Calculated properties

BeHgGeS4 (space group No. 82), at the lattice parameters of BeHgGeSe4
functional: hybrid DFT (HSE06)
computed direct band gap: 2.210 eV